Simulation summary

Compound	Space group	System	Theory	Result
cubic Cu16Mg6Si7	No. 225	slab: large	r2SCAN	adsorption energy of Cl by r2SCAN -1.93 eV; adsorption energy of OH by r2SCAN -1.48 eV; adsorption energy of Cl less that of OH by r2SCAN -0.45 eV
hexagonal PbTi2N (0001)	No. 194	-	r2SCAN	adsorption energy of Cl by r2SCAN -3.50 eV
Mg4MnTaN6	Cm	(010) surface	r2SCAN	adsorption energy of Cl by r2SCAN -0.96 eV